First-principles data

When Ag3NbTe4 in P-43m is calculated with r2SCAN and r2SCAN+rVV10, the total (electronic + ionic) dielectric constant is 7.7.
When p-type carriers in orthorhombic BaF2 is calculated with HSE06 with spin–orbit coupling (remark: The holes are so heavy that they may hop rather than move in bands, which the calculation assumes), the 300 K Seebeck coefficient when doped to 1e+18 carriers per cubic centimeter is 761 μV K⁻¹, the 300 K Seebeck coefficient when doped to 1e+19 carriers per cubic centimeter is 563 μV K⁻¹, the 300 K Seebeck coefficient when doped to 1e+20 carriers per cubic centimeter is 368 μV K⁻¹ and the 300 K Seebeck coefficient when doped to 1e+21 carriers per cubic centimeter is 191 μV K⁻¹.
We ran r2SCAN meta-GGA on Rh5Zn4Ga in P4/mmm and found that its maximum phonon energy is 32 meV.
We ran r2SCAN meta-GGA on rock salt TiC in Fm-3m and found that its ħω_p is 3.8 eV, its r.m.s. band velocity at the Fermi level is 0.67 ×10⁶ m/s, its N(E_F) for both spins is 0.12 per eV per atom, its electron-phonon coupling strength is 0.21, its transport EPC parameter is 0.22 and its λ_tr-weighted median phonon energy is 64 meV.